Calculated properties

Q: What does r²SCAN give for Co2Rh3 [C2/m]?
A: The width of hyperbolic range is 0.00 eV and the mean interband ε2 from 800 to 2500 nm is 80.

Q: What does r²SCAN give for tetragonal InBiSbO<sub>6</sub> [#102]?
A: The width of hyperbolic range is 0.36 eV and the mean interband ε2 from 800 to 2500 nm is 1.4.